First-principles data

GGA-PBEsol run on monoclinic Sc₃B₅As₄P₄ (Pm) (remark: doubtful: the cell and its end members may not have kept one structure) finished: energy of mixing ΔE_mix (reference states: Sc₃B₅As₈ and Sc₃B₅P₈, both in space group Pm) = -11.87 meV/atom